a mean-field microkinetic model on r²SCAN+rVV10//rev-vdW-DF2 (worse than guessing on published processes) predicts that thermal ALD of IrSi on Si-terminated IrSi(011) (axes b < a < c) from Ir(acac)3, then SiH2I2 (doses: 10 Pa for 2 s then 100 Pa for 10 s, with 5 s purges, acac: acetylacetonate) (remark: this model missed its lab check; growth from the precursor alone may be false; the model has no sink for the precursor's carbon, so any that stays limits growth; some by-products' volatility is assumed; no growth of IrSi, with solid SiO2 favoured; that may be false, as this functional puts deposition too far uphill) has a net growth per cycle (GPC) of Ir at 200 °C of 0.00 atoms/nm², a net growth per cycle (GPC) of Si at 200 °C of 0.00 atoms/nm², a net growth per cycle (GPC) of Ir at 300 °C of 0.068 atoms/nm² and a net growth per cycle (GPC) of Si at 300 °C of 0.11 atoms/nm².

a mean-field microkinetic model on RPBE//rev-vdW-DF2 (worse than guessing on published processes) gives thermal ALD of Ir on Ir(111) from IrCl3, then SiH4 (doses: 10 Pa for 2 s then 100 Pa for 10 s, with 5 s purges) (remark: this model missed its lab check; some by-products' volatility is assumed; unlimited, CVD-like growth from an endless supply of gas, with solid Ir3Si4 favoured) a net growth per cycle (GPC) of Ir at 200 °C of 0.40 atoms/nm².